Calculated properties

Q: What does r2SCAN give for HNaPd (space group P4/mmm, #123)?
A: The volume per atom is 13.9 Å³/atom.